We ran r2SCAN+rVV10 on ordered K$_{0.8}$Na$_{0.2}$Cl [No. 166] and found that its calculated bandgap energy is 5.74 eV. We ran r2SCAN meta-GGA on Ba$_3$Ag$_2$N [No. 15] and found that its mean atomic volume is 34.1 Å³ per atom.